Simulation summary

1. In-deficient site (V_In) with added H close to the a-Al2O3/a-In3GaZn2O8 interface, at a depth of 2.3 Å in amorphous In3GaZn2O8 from interface 1: HISS (remark: one site in one model; the defect moves or rebonds away from this site; the passivant doesn't stay bonded at the defect; not checked against measurements) dissociation energy for release of a free H atom, defect charge q = +1 in both initial and final states 4.88 eV, energy gain on capture of a free H atom (positive if bound), Fermi level at the centre of the a-In3GaZn2O8 gap 4.88 eV
2. a-InGaZnO (In:Ga:Zn = 4:1:1), O atom (bonded to 2 In, 1 Ga and 1 Zn; 2.66 Å from the defect) at an O vacancy (charge 0; the missing O was bonded to 2 In, 1 Ga and 1 Zn; nearest metals Ga at 1.3 Å, In at 2.0 Å, In at 2.4 Å, Zn at 2.5 Å and In at 3.5 Å): LAK on r2SCAN geometries (remark: such values missed their lab check; a learned potential made the glass) ¹⁷O quadrupolar coupling constant C_Q -4.29 MHz
3. interstitial F in non-crystalline Ga-Zn oxide of metal ratio Ga:Zn = 5:1, charge state -1, fluoride ion, bond lengths F–Ga 1.96 Å and F–Zn 2.04 Å: r2SCAN meta-GGA (remark: a learned potential made the glass) highest harmonic vibrational frequency of the defect atoms (host fixed) 395 cm-1, q_Bader of that F -0.80 e
4. m-phase HfO2(010) film between TiN(001) contacts, O atom (bonded to 3 Hf at 1.99 to 2.15 Å; 2.6 Å from the defect's centre; 4.1 Å into the monoclinic HfO2(010) from the electrode's outer plane) at interstitial N (2.1 Å into the monoclinic HfO2(010) from the electrode's outer plane) in a stack: PBEsol ΔSCF on r2SCAN geometries (remark: atoms' shifts narrowly missed their lab check; one small model of the interface; the stack has a lower, rebuilt form; includes a wider rearrangement of the stack; atoms move off their sites) XPS binding-energy shift of O 1s from the same atom's defect-free value -0.93 eV, O 1s initial-state shift referenced to the same atom without the defect -1.25 eV, core-hole screening contribution to the O 1s shift with respect to the same atom in the absence of the defect 0.32 eV
5. a-Al2O3 (7.2 OH/nm²), WF6 adsorbed on a full inhibitor layer of aniline (bound by aniline + OH* → C6H6N* + H2O; 4.5 per nm²), less one molecule per cell,, in-plane cell area 1.11 nm², pressure of the gas 10 Pa: transition-state theory on optB88-vdW//r2SCAN+rVV10 (remark: not checked against measurements; one patch of a glass that a learned potential made; the slab has a lower form; with estimated vibrations) log10(equilibrium coverage) of the molecularly adsorbed species at 400 °C, as a fraction of sites and with reactions neglected -8.3
6. beta-trisilicon tetranitride, Nb on the Si site, q = +1: PBEsol (partly with r2SCAN force constants) + T-matrix (remark: not checked against measurements; the defect's scattering is probably a little low; a weak resonance can come from the cell's size; this method makes the pure crystal's conductivity far too high) phonon-scattering resonance frequency f_res 4.2 THz
7. P-4m2 Si3Ge with 1.9×10²⁰ In atoms/cm³ occupying 1.56% of the Ge positions, non-SOC calculation, ordered alloy host at its undoped r2SCAN lattice constants, periodic neutral impurity array: TASK on r2SCAN geometries (remark: not checked against measurements) number of valence-band holes per acceptor 1
8. polar Pca2₁ ZrO2 with cation-site fractions of 6.25% Y and 6.25% Nb, coherently strained (001) film, -2% biaxial, disorder represented by one Zr28Y2Nb2O64 quasirandom cell, single ferroelectric domain, 1-axis long, 3-axis parallel to the fluorite-referenced polarization: DFT (PBEsol) (remark: not checked against measurements) piezoelectric coefficient e33 -0.92 C/m², piezoelectric coefficient e31 -0.85 C/m², piezoelectric coefficient e32 -1.86 C/m², piezoelectric coefficient e15 -0.04 C/m², piezoelectric coefficient e24 0.96 C/m²
9. cassiterite (tin(IV) oxide), Al on the Sn site, lowest-energy configuration for each charge state: HSE06 hybrid DFT (remark: not checked against measurements) charge-state transition level (−/0) referenced to the VBM 0.75 eV, shift per unit pressure of the (0/-1) defect level measured from the valence band edge, E_T − E_V -4 meV/GPa, pressure coefficient of the depth of the (0/-1) charge transition level below the conduction band edge 59 meV/GPa
10. elementary step COH* → OH* + C* on the Ru/Si-terminated (110) surface of RuSi in the CsCl structure: harmonic transition-state theory on RPBE//rev-vdW-DF2 (remark: the surface itself rearranges; a lower minimum than the products' lies just after the saddle) common logarithm of the rate constant of the back reaction in s⁻¹ per site, at 300 °C and unit coverages 1.2
11. A-lanthanum sesquioxide, O vacancy, net charge +2, at the O lattice position having 4 La atoms 2.37 to 2.45 Å away: r2SCAN meta-GGA average Bader charge of 5 O atoms 4.0 Å from the defect center -1.36 e, average Bader charge of 3 O atoms 5.0 Å from the defect center -1.42 e
12. a-InGaZnO (In:Ga:Zn = 10:1:1), O atom (bonded to 3 In and 1 Zn at 1.99 to 2.28 Å) (the higher in coupling of 2 such), melt-quench model no. 2, without defects: r2SCAN meta-GGA (remark: such values missed their lab check; a learned potential made the glass) ¹⁷O quadrupolar coupling constant C_Q 2.50 MHz, η_Q 0.44
13. BH adsorbed on F-precovered Rh(111) with 13.9 F atoms per nm², slab area 1.01 × 10⁻¹⁴ cm² per cell: RPBE//rev-vdW-DF2 (remark: the same calculation in rev-vdW-DF2 missed its lab check on clean surfaces; an adsorbed state may be short-lived) formation energy referenced to gas-phase BH3 and H2 -0.01 eV, coverage-induced change in adsorption energy from the clean surface (positive if weaker) 1.60 eV
14. breaking of the In-N bond in a cluster model of InN, In(OH)2(H2O)-NH2, on reaction with HF in the aqueous phase, microsolvated by 3 extra waters, 1 mol/L etchant, metal binds the entering ligand first: PBE0-D3(BJ)/SMD//B3LYP-D4 (remark: this method missed its lab check; the metal has fewer neighbors than in many solids, so may react far more easily than its film; the metal may hold too few waters; ωB97M-V's barriers on metals are below measured ones) maximum Gibbs energy rise from the reactants or any minimum to a later transition state at 25 °C 47.4 kJ mol⁻¹, log10 k (Eyring, per bond, k in s⁻¹, 25 °C, 1 M etchant) 4.5
15. gaseous Ru(NH2)2, name: diamidoruthenium: ωB97X-D3(BJ) (remark: a ground state's spin is unsure) Ru–N distance (center to ligand) 1.876 Å, bond angle ∠(N–Ru–N) 130 degrees
16. aluminium nitride, Ru on the Al site, lowest-energy configuration for each charge state: r2SCAN meta-GGA (remark: the spin is unsure; not checked against measurements) lowest principal value of the elastic dipole tensor for q = -1, E_F = E_VBM (positive = expansive) -4.2 eV, second-largest principal value of the elastic dipole tensor P_ij at q = -1 with the Fermi level at the valence band edge (positive sign for expansion) 16.2 eV, maximum eigenvalue of the elastic dipole tensor P_ij for q = -1 and E_F = E_VBM (positive = expansive) 16.2 eV
17. beta-carborundum, Nb on the Si site, under the most favourable growth conditions for the dopant, Δμ_Nb = -1.28 eV and Δμ_Si = -0.59 eV relative to the elemental phases: r2SCAN with HSE06 band edges (remark: not checked against measurements) E_f(q = +1, E_F = E_VBM) 1.77 eV, formation energy for E_F in the middle of the band gap 2.88 eV
18. h-BN monolayer, free-standing, with a 21.8° tilt grain boundary of 5- and 7-membered rings with like-atom N-N bonds, and one Ag atom, landing site when arriving from above: r2SCAN+rVV10 q_Bader(Ag) 0.02 e, μ_Ag (Hirshfeld) 0.83 μB, total spin moment M_tot 1 μB, d_min(Ag–B) 2.70 Å
19. gas-phase dissociative ionization e⁻ + Si(NH2)(NMe2) → Si(NH2) + NMe2⁺ + 2 e⁻: r2SCAN-D4//ωB97X-D3(BJ) (remark: not checked against measurements; a ground state's spin is unsure; the ion is taken intact, though it has a lower isomer) thermodynamic threshold (T = 0 K) 12.09 eV
20. clean (0001) surface of ruthenium, reaction Ta(NMe2)5 → Ta(NMe2)4* + NMe2* (Ta(NMe2)5 = pentakis(dimethylamido)tantalum) at a full inhibitor layer of bis(dimethylamino)dimethylsilane (bound by SiMe2(NMe2)2 → SiC6H17N2* + ½ H2; 1.9 per nm²), in-plane cell area 1.57 nm², pressure of the gas 10 Pa: transition-state theory on optB88-vdW//r2SCAN+rVV10 (remark: not checked against measurements; a product has no bond to the surface, and might desorb; an unconfirmed saddle; the inhibitors move aside, over an unknown barrier; the product can fall back, so it assumes a further step that takes 1 s; with estimated vibrations) log10(net TOF / s⁻¹) at 150 °C, without competing reactions -26.7, log10(net TOF / s⁻¹) at 250 °C, without competing reactions -25.0, log10(net TOF / s⁻¹) at 350 °C, without competing reactions -24.0
21. Cl-covered Ge(111), reaction SiH2(g) + Cl* → SiH2Cl* (insertion in a surface bond) at a surface Ge atom, 1.25 nm² cell: rev-vdW-DF2//r2SCAN+rVV10 (remark: not checked against measurements; a structure isn't fully relaxed) E_ads of the unreacted molecule (negative = bound) -0.45 eV
22. Mo(HCl)NCl3 adsorbed on the Mo/N-terminated (001) surface of β-Mo2N: optB88-vdW//rev-vdW-DF2 (remark: the same calculation in rev-vdW-DF2 missed its lab check; some starts fell apart, so it may be short-lived) E_form using solid Mo and HCl, NH3 and H2 gases as references -5.48 eV
23. C dangling bond (backed by three Si, a C adatom over a second-layer C) near the interface of nitrided SiO2 on the polar faces of 4H-SiC, 0.4 Å into the amorphous SiO2 from interface 1, the Si face, (0001), of 4H-SiC against nitrided SiO2: HSE06 hybrid DFT (remark: one site in one model; one charge is only metastable; this method missed its lab check) trap energy E_T − E_V for the 0/-1 transition, with E_V of 4H-SiC 3.19 eV, 0/-1 transition level below the CBM of 4H-SiC -0.06 eV, ε(0/-1) − E_VBM, a-SiO2 5.75 eV, (0/-1) charge transition level below the CBM of amorphous SiO2 1.72 eV
24. CH2CHCCH* dissociation to CH2CHCC* + H* at the (110) surface of molybdenum: r2SCAN+rVV10//rev-vdW-DF2 (remark: not checked against measurements) surface reaction energy ΔE, each adsorbate in its own cell -0.05 eV
25. In-doped monoclinic ZrO2 (P21/c) with In on 6.25% of cation sites and charge-compensating vacancies on 1.56% of O sites, σ = 0, single SQS configuration, Zr30In2O63: DFT (PBEsol) direction-averaged clamped-strain static permittivity 20.3, smallest eigenvalue of the static ε_r tensor at zero strain change 16.7, intermediate principal static κ at fixed strain 21.2, largest principal static dielectric constant at fixed strain 22.9
26. cubic aluminium (Fm-3m, no. 225), substitutional V on the Al site at the maximum of the generalized stacking fault energy (GSFE) curve for 1/6[11-2] slip on the (111) plane: r2SCAN meta-GGA d_min(V–X) at the site nearest the fault plane, X = any neighboring atom 2.72 Å, shortest bond length of V in the bulk-like region away from the fault 2.773 Å, defect relaxation volume away from the fault, in the bulk-like region -3.1 Å3
27. hydroxyl-terminated wurtzite ZnO(0001) with bridging OH at a surface density of 5.6 nm⁻², surface Zn atom (bonded to 5 O; 1.2 Å below the adsorbate-free surface's top heavy atom; one of 2 alike) beside the adsorbed product of the step OH* + EtSH → SEt* + H2O, at a coverage of 0.92/nm²: PBEsol ΔSCF on r2SCAN+rVV10 geometries (remark: its lab check passed, but had no case like this; the slab has an unscreened polarization field; the slab's own field lowers the top's lines by roughly 0.2 eV against the substrate's; the product may have lower forms) Zn 2p3/2 relative binding energy (substrate line set to zero) 0.09 eV
28. a-SiO2 (4.1 OH/nm²), reaction O-H* + RuO4 → O-RuO3(OH)*, 1.45 nm² of surface per supercell: optB88-vdW//r2SCAN+rVV10 (remark: not checked against measurements; one patch of a glass that a learned potential made; the slab has a lower form) reaction energy to the adsorbed products, relative to the separated reactants 0.41 eV
29. clean (0001) surface of cobalt, reaction C6H17N2Si* + H2 → SiMe2(NMe2)2 + H* at a full inhibitor layer of bis(dimethylamino)dimethylsilane (bound by SiMe2(NMe2)2 → SiC6H17N2* + ½ H2; 0.7 per nm²), 1.47 nm² of surface per supercell: RPBE//r2SCAN+rVV10 (remark: r2SCAN+rVV10 missed its lab check on layers' densities and losses) reaction energy to the adsorbed products, relative to the separated reactants -0.87 eV, ΔE_rxn (separated reactants → separated products) -1.85 eV, desorption energy E_des of the gas-phase product -0.98 eV
30. gaseous AlMe(Me-amd), name: (N,N'-dimethylacetamidinato)(methyl)aluminium: ωB97X-D3(BJ) Al–C distance (center to ligand) 1.971 Å, Al–N distance (center to ligand) 1.948 Å, minimum C-Al-N angle 114 degrees, max. bond angle C-Al-N 115 degrees, bond angle ∠(N–Al–N) 68 degrees
31. H out-diffusion at the Pd(100) surface, 1.6 H/nm², subsurface (≤ 2.15 Å deep) → surface, most stable site of each, w/o tunneling: RPBE + harmonic transition-state theory on rescaled rev-vdW-DF2 geometries and vibrations decadic logarithm of the 200 °C rate coefficient in s⁻¹ 12.9, decadic logarithm of the 300 °C rate coefficient in s⁻¹ 12.9, decadic logarithm of the 400 °C rate coefficient in s⁻¹ 13.0
32. the gas-phase dissociation GaCl(OEt)⁺ → GaCl⁺ + OEt: ωB97M-V//ωB97X-D3(BJ) (remark: not checked against measurements; a structure keeps a stray imaginary mode) dissociation energy at 0 K 3.72 eV